AlIn4GaTe3Se3, 2D form, +1.5% biaxial strain in its plane / DFT (PBE) / electron effective mass m*: 0.14 mₑ
HfSiC2 (R3m) / DFT (PBEsol) (remark: doubtful) / electron effective mass m*: 0.43 mₑ
trigonal MgZn2S2Se (P3m1) / mBJ / electron effective mass m*: 0.26 mₑ
cubic Na3BiSe3 (P2_13), at 0.5 GPa / PBE+D3(BJ) / electron effective mass m*: 0.87 mₑ